Computed values

When BiY3Se6 (space group Pm) is calculated with HSE06+D3(BJ), the me* is 0.64 m_e.

When PdAg₈ (space group I4/mmm) is calculated with LDA, the volume is 16 Å3/atom.

We ran PET-OMat-S (machine-learned potential) on NbCo₂Zn (space group Fm-3m) (+2.4% biaxial strain in the (001) plane) and found that its strain energy Es is 7.585 meV atom⁻¹ and its direction-averaged in-plane stress σip (positive for tension) is 3.959 GPa.

We ran r2SCAN on PbZnSe₂ (space group Pmn2₁) and found that its directionally averaged hole effective mass (harmonic mean) is 0.708 m_e.